We ran rSCAN on orthorhombic strontium nickel ruthenium germanide SrNiRuGe₂ (F222, no. 22) and found that its density of states within about 0.4 eV of the Fermi level is 0.398 states/eV per atom.